Calculations on CaMo(PO4)2 (space group C2/m) with r²SCAN+U yield a Weiss temperature of -32 K.
With r²SCAN, we obtain for Sr2CoN (space group P4/mmm) a Weiss temperature of -818 K.
Calculations on CaMnF4 (space group C2/c) with r²SCAN+U yield a Weiss temperature of 5.0 K.
Calculations on Cu3Cr(PO4)4 (space group Pm) with r²SCAN+U yield a Weiss temperature of 83 K.
With r²SCAN, we obtain for Ag2MnTi2S6 (space group P-31m) a Weiss temperature of -4.9 K.
Calculations on ScAlV2O6 (space group P1) with r²SCAN+U yield a Weiss temperature of 59 K.
Calculations on Cs2K2OsO4 (space group C2/m) with r²SCAN yield a Weiss temperature of -7.3 K.
With r²SCAN+U, we obtain for Mn3O4 (space group C2/m) a Weiss temperature of -66 K. Measurements on Mn3O4 (I41/amd) find a Curie-Weiss temperature of -530 K.
Calculations on Hg3VO2F6 (space group C2/m) with r²SCAN+U+rVV10 yield a Weiss temperature of 0.95 K.
With r²SCAN+U, we obtain for RaCoOsO6 (space group P312) a Weiss temperature of -32 K.
With r²SCAN+U+rVV10, we obtain for CsRbMnCl4 (space group P21/m) a Weiss temperature of -2.3 K.
Calculations on BaMn2Sb2 (space group I4/mmm) with r²SCAN yield a Weiss temperature of -1800 K and a maximum spin-wave velocity of 34 km/s.